{"compound": "zinc-blende gallium arsenide", "space_group": "F-43m, #216", "system": "H(i)-Cu(Ga) complex, charge -1, atom: As with 1 H at 1.54 Å and 3 Ga at 2.45 Å, 1.5 Å from the defect", "method": "r2SCAN ΔSCF", "remark": "such values missed their lab check; one k-point can split like atoms by about 0.3 eV", "As 3d XPS chemical shift relative to the defect-free host [eV]": 0.10, "initial-state As 3d binding-energy shift with respect to the pristine crystal [eV]": 0.02, "final-state contribution to the As 3d core-level shift relative to the perfect crystal [eV]": 0.08}
{"compound": "In0.5Ga0.5As(110) with an overlayer of Al2O3", "system": "As atom (bonded to 2 Ga at 2.42 to 2.54 Å, 1 Al at 2.51 Å and 1 In at 2.62 Å; 1.5 Å from the defect's centre; 0.7 Å into the In0.5Ga0.5As from the interface) at an As dangling bond (backed by two Ga and one In) with added F (charge -2; 0.7 Å into the amorphous Al2O3 from the interface) in a stack", "method": "PBEsol ΔSCF on HSE06 geometries", "remark": "atoms' shifts narrowly missed their lab check; one small model of the interface; the alloy is an ordered stand-in; the passivant doesn't stay bonded at the defect; the defect has rebonded away from its first site", "As 3d CLS vs. the mean BE in the defect-free In0.5Ga0.5As interior [eV]": -0.52, "As 3d initial-state shift with respect to the average binding energy in the interior of the In0.5Ga0.5As without the defect [eV]": -0.70, "ΔEB(As 3d), final-state component, referred to the average line inside the In0.5Ga0.5As in the defect-free structure [eV]": 0.18}